Crystal, Space group, Case, Method, Remark, Result
tetragonal copper dialuminide, I4/mcm, "Ta substitutional on Al (Ta_Al), rich limits set by the pure elements or spontaneous vacancies, ignoring other compounds", optB86b-vdW on r2SCAN geometries, not checked against measurements, dissolution energy of Ta from bulk Ta (Cu-rich) 0.31 eV; dissolution energy of Ta from bulk Ta (Al-rich) 0.55 eV
OSG network (SiCOH) of composition Si32C16O48H32 whose bridging units are 25% CH2, -, "one H2 molecule, at one cell's lowest site, centred 2.91 Å from the nearest atom of the undisturbed glass, closest contact H to H 2.79 Å", PBE0-D3(BJ) on r2SCAN+rVV10 geometries, not checked against measurements; the glass is a bond-switching model, "solution energy (relative to the free gas, negative if bound) -0.16 eV"
cubic titanium nitride, Fm-3m, Pd substitutional on N (Pd_N), optB86b-vdW on r2SCAN geometries, not checked against measurements, E_sol(Pd) vs. bulk Pd and N2 6.78 eV
orthorhombic molybdenum mononitride, Pnma, Ni substitutional on N (Ni_N), PBEsol on r2SCAN geometries, "not checked against measurements; the perfect host can distort, which makes this less sure", E_sol(Ni) vs. bulk Ni and N2 3.87 eV
hydrogenated amorphous silicon carbon nitride (SiCN:H) with 21 at.% H (model composition Si46N32C26H28), -, "one NO molecule, at one cell's lowest site, centred 2.15 Å from the nearest atom of the undisturbed glass, closest contact N to H 2.45 Å", PBE0-D3(BJ) on r2SCAN+rVV10 geometries, "not checked against measurements; the glass is a bond-switching model; bonds of the glass change; the search can miss sites where the gas takes an electron or reacts; for the intact gas, which may also react with the glass", "solution energy (relative to the free gas, negative if bound) -0.21 eV"
densified SiO2 glass, -, "one Ne atom, at one cell's lowest site, centred 2.8 Å from the nearest atom of the undisturbed glass, closest contact Ne to O 2.83 Å", r2SCAN+rVV10, not checked against measurements; the glass is a bond-switching model, "solution energy (relative to the free gas, negative if bound) -0.14 eV; solution-energy zero-point correction ΔE_ZPE 0.01 eV"
hydrogenated amorphous silicon carbon nitride (SiCN:H) with 39 at.% H (model composition Si36N22C28H54), -, "one Cl2 molecule, at one cell's lowest site, centred 2.8 Å from the nearest atom of the undisturbed glass, closest contact Cl to N 2.21 Å", rev-vdW-DF2 on r2SCAN+rVV10 geometries, "not checked against measurements; the glass is a bond-switching model; for the intact gas, which may also react with the glass; the gas is partly an ion, which semilocal DFT favours", "solution energy (relative to the free gas, negative if bound) -1.06 eV"
"an extra Ga atom in amorphous SiO2 of ordinary density, built by bond switching", -, "charge +3, Fermi level at mid-gap, mean over cells' lowest sites", PBEsol on r2SCAN geometries, not checked against measurements; the glass is a bond-switching model, incorporation energy with respect to bulk Ga 6.83 eV; dissolution energy with respect to a free Ga atom 3.76 eV
an extra Mo atom in organosilicate glass (SiCOH) with two methyl groups to three Si, -, "charge +1, Fermi level at mid-gap, mean over cells' lowest sites", DFT-r2SCAN, not checked against measurements; the glass is a bond-switching model, incorporation energy with respect to bulk Mo 4.29 eV; dissolution energy with respect to a free Mo atom -1.33 eV
cubic trinickel silicide, Pm-3m, "F trapped at a vacancy of Si, F next to 12 Ni, including the vacancy's formation, F taken from F2 gas, removed Si referred to the pure element", r2SCAN+rVV10 on rescaled r2SCAN geometries, not checked against measurements, heat of solution without zero-point correction 2.55 eV
RuSi, Pm-3m, "interstitial Cl, most stable site, Cl next to 2 Si and 4 Ru, Cl taken from HCl with release of H2", r2SCAN+rVV10 on rescaled r2SCAN geometries, "not checked against measurements; the small cell strains the interstitial, raising its energy", heat of solution without zero-point correction 9.77 eV; solution energy with zero-point vibrational energy (ZPVE) evaluated at the r2SCAN level 9.78 eV
cubic hafnium nitride, Fm-3m, Ni at an interstitial site (Ni_i), optB86b-vdW on r2SCAN geometries, not checked against measurements; it pushes an atom of N off its site, E_sol(Ni) vs. bulk Ni 6.23 eV
NiAl, Pm-3m, "O trapped at a vacancy of Ni, O next to 4 Al and 1 Ni, including the vacancy's formation, O taken from O2 gas, removed Ni referred to the pure element", DFT-r2SCAN, not checked against measurements, heat of solution without zero-point correction -0.96 eV; ZPE-corrected solution energy -0.94 eV
W atom inserted into amorphous W36Si14N50, -, "relaxed from the largest voids, mean over sites", RPBE on r2SCAN geometries, not checked against measurements; a learned potential made the glass; the glass settled further at some sites, incorporation energy with respect to bulk W 0.71 eV
an extra Li atom in amorphous Al2SiO5, -, "charge +1, Fermi level at mid-gap, mean over cells' lowest sites", DFT-r2SCAN, not checked against measurements; a learned potential made the glass, incorporation energy with respect to bulk Li -2.52 eV; dissolution energy with respect to a free Li atom -4.10 eV
a-SiC:H with 42 at.% H (modeled as Si40C44H60), -, "one H2 molecule, at one cell's lowest site, centred 2.37 Å from the nearest atom of the undisturbed glass, closest contact H to H 2.11 Å", rev-vdW-DF2 on r2SCAN+rVV10 geometries, not checked against measurements; the glass is a bond-switching model, "solution energy (relative to the free gas, negative if bound) -0.08 eV"
hexagonal tantalum disilicide, P6222, Li at an interstitial site (Li_i), PBEsol on r2SCAN geometries, not checked against measurements, E_sol(Li) vs. bulk Li 2.67 eV
cubic IrAl, Pm-3m, "N at an interstitial site (N_i), most stable site, N taken from NH3 with release of H2", r2SCAN+rVV10 on rescaled r2SCAN geometries, "not checked against measurements; the real crystal is probably full of vacancies, unlike this ideal one", heat of solution without zero-point correction 4.25 eV; solution energy with zero-point vibrational energy (ZPVE) evaluated at the r2SCAN level 3.83 eV
GeS2 with an amorphous structure, -, "one He atom, at one cell's lowest site, centred 3.11 Å from the nearest atom of the undisturbed glass, closest contact He to S 3.15 Å", r2SCAN+rVV10, not checked against measurements; a learned potential made the glass, "solution energy (relative to the free gas, negative if bound) 0.00 eV; solution-energy zero-point correction ΔE_ZPE 0.02 eV"
an extra Al atom in amorphous GeO2, -, "charge +2, Fermi level at mid-gap, mean over cells' lowest sites", PBEsol on r2SCAN geometries, not checked against measurements; a learned potential made the glass, incorporation energy with respect to bulk Al -2.65 eV; dissolution energy with respect to a free Al atom -6.46 eV
cubic scandium trialuminide, Pm-3m, Ge substitutional on Al (Ge_Al), optB86b-vdW on r2SCAN geometries, not checked against measurements, heat of solution of germanium (references: bulk Ge and bulk Al) 0.22 eV
tetragonal dititanium nitride, P42/mnm, Co substitutional on Ti (Co_Ti), DFT-r2SCAN, not checked against measurements, heat of solution of cobalt (references: bulk Co and bulk Ti) 2.61 eV
hexagonal hafnium diboride, P6/mmm, Ru substitutional on Hf (Ru_Hf), DFT-r2SCAN, not checked against measurements; may not be converged with the cell's size, heat of solution of ruthenium (references: bulk Ru and bulk Hf) 4.65 eV
tetragonal Ta4N3, I4/mmm, "Ni substitutional on N (Ni_N), an ordered alloy, the lowest of the inequivalent sites", RPBE on r2SCAN geometries, not checked against measurements, E_sol(Ni) vs. bulk Ni and N2 4.05 eV